We ran RPBE on the AgRu(112̄0) surface [#187] (5.4 Å slab) and found that its work function Φ is 4.38 eV.
When the GeSc₂SeTe₃(010) surface [#44] (8.8 Å slab) is calculated with HSE06 hybrid DFT, the calculated E_g^dir is 1.290 eV.
We ran PET-OMAD-S (machine-learned potential) on the HfSi₂Zr(100) surface [#31] (5.6 Å slab) and found that its specific surface energy is 1.97 J m⁻².
When the epsilon-FeSi(001) surface [#198] (6.6 Å slab) is calculated with r2SCAN meta-GGA, the avg. NN distance r_NN is 2.305 Å, the slab thickness d between the centres of the outermost atoms is 5.413 Å and the smallest interatomic separation is 2.270 Å.
When the (010) surface of SiC [Cm] (5.6 Å film) is calculated with DFT (PBE), the avg. NN distance r_NN is 1.688 Å, the slab thickness d between the centres of the outermost atoms is 4.657 Å and the smallest interatomic separation is 1.412 Å.
When a free-standing 2D crystal of Al₃In₃S₂Se₄ is calculated with r2SCAN meta-GGA, the mixing energy relative to isostructural In₃Se₂S and Al₃Se₂S sheets is -10.75 meV/atom.
We ran DFT (PBE) on Ti5C2N3 [C2/m] and found that its mean density of states in a window of roughly ±0.4 eV centred on E_F is 0.332 states/eV per atom.
When the neutral O vacancy (V_O) (site 4 of 4) in CdO₆Sn₅ [#25] (24-atom supercell, referenced to the pure elements) is calculated with r²SCAN+D3(BJ), the E_form is 3.58 eV.
We ran DFT (PBE) on InGaO3 [R-3] (remark: doubtful: it includes the strain energy of another functional's geometry) and found that its formation energy from the elements is -1.64 eV atom⁻¹.
We ran PBE+D3(BJ) on a sheet of Sb2Se3 [Pnma] (1 layer) and found that its avg. NN distance r_NN is 2.714 Å, its thickness between the outermost atoms is 6.221 Å, its a-axis length is 3.993 Å and its cell parameter along the b axis is 9.769 Å.
When the (11-20) surface of MgInAlO4 [R3m] (8.2 Å film) is calculated with DFT (PBE), the valence band maximum below the vacuum level is 5.84 eV.
When Co₃Fe₂Ni [#25] is calculated with r2SCAN meta-GGA, the calculated energy gap is 0.00 eV.
We ran DFT (PBEsol) on neutral interstitial Ir (Irᵢ) in AsIrSc [#157] (27-atom supercell) and found that its mean density of states in a window of roughly ±0.4 eV centred on E_F is 0.443 states/eV per atom.
We ran HSE06@PBE on Ba₂LaO₆Ta [#148] and found that its calculated largest energy gap near the Fermi level is 5.441 eV and its calculated E_LUMO − E_HOMO is 5.441 eV.
When the AsLiSe₂(110) surface [#12] (21.6 Å slab) is calculated with PBE+D4 (remark: doubtful: it includes the strain energy of another functional's geometry), the specific surface energy is 0.27 J m⁻².
When the (001) surface of PtCu2Al2 [C2/m] (8.9 Å film) is calculated with r2SCAN meta-GGA, the work function Φ is 3.75 eV.
When a neutral Bi antisite on the Sb site (Bi_Sb) (site 2 of 3) in BiSb₃Se₂Te₄ [#1] (30-atom supercell) is calculated with PBE+D3(BJ), the average outward displacement of the defect's nearest neighbors is 0.052 Å and the maximum atomic displacement in the host lattice is 0.081 Å.
We ran MACE-MPA-0 (machine-learned potential) on Sc substituting for Ga in wurtzite GaAs [P63mc] (1 in 24) and found that its substitution energy is -0.52 eV.
We ran DFT (PBEsol) on AlGa₃Li₄O₈ [#1] and found that its formation energy from the elements is -2.28 eV atom⁻¹.
We ran r2SCAN meta-GGA on the (11-20) surface of FePtNi [P3m1] (4.0 Å film) and found that its net magnetic moment μ is 1.50 μ_B/atom.
We ran DFT (PBEsol) on Be₂Se₃Te₃Zn₄ [#8] and found that its m_h* (harmonic average over directions) is 0.256 m_e.
When the (001) surface of Nb2CN [Pmmn] (12.5 Å film) is calculated with DFT (PBE) (remark: doubtful: it includes the strain energy of another functional's geometry), the specific surface energy is 1.94 J m⁻².
We ran DFT (PBE) on a free-standing 2D crystal of Ge₄Se₃Te and found that its formation energy from the elements is -0.16 eV atom⁻¹.
We ran DFT-LDA on the HfN₃Zr₂(010) surface [#71] (6.8 Å slab) (remark: doubtful: it includes the strain energy of another functional's geometry) and found that its specific surface energy is 1.86 J m⁻².
We ran PET-MAD-S 1.6 (machine-learned potential) on Al substituting for Sn (Al_Sn) (next to 2 Au and 4 Cu) in AuCu₃Sn₄ [#10] (1 out of 16) and found that its substitution energy is -0.04 eV.
When In4AsN3 [P-43m] is calculated with GFN1-xTB (tight binding), the arithmetic mean of the Voigt and Reuss shear moduli is 15.76 GPa, the polycrystalline Young's modulus (Hill) is 43.97 GPa, the C11 is 92.64 GPa, the C12 is 58.22 GPa, the C44 is 14.86 GPa and the VRH Poisson's ratio is 0.395.
We ran DFT (PBE) on Ge substituting for Al (Ge_Al) in AlCdInO₄ [#160] (1 out of 4) and found that its a-axis length is 3.380 Å, its c-axis length is 27.44 Å, its doped-site bond distance d_avg, averaged over the 5 nearest neighbours is 1.905 Å and its relative change in volume per atom is 1.723 %.
We ran r2SCAN meta-GGA on Ru substituting for Ta (Ru_Ta) in ferroelectric LiO₃Ta (1 out of 8) and found that its total magnetization of the cell is 3 μ_B and its largest on-site spin moment is 1.996 μ_B.
When the (10-10) surface of PbCdTe2 [R-3m] (6.5 Å film) is calculated with DFT (PBE), the specific surface energy is 0.20 J m⁻².
We ran HSEsol on GeSb₂Se₂Te₂ [#160] (remark: doubtful: the step to a band edge, which was taken from another method's bands, may not hold here) and found that its calculated energy gap is 0.32 eV.
When BrOV [#59] is calculated with DFT-LDA (remark: doubtful: it includes the strain energy of another functional's geometry), the formation energy from the elements is -1.92 eV atom⁻¹.
We ran DFT-LDA on the AsGa₃N₂(100) surface [#44] (3.4 Å slab) and found that its valence band maximum below the vacuum level is 5.75 eV.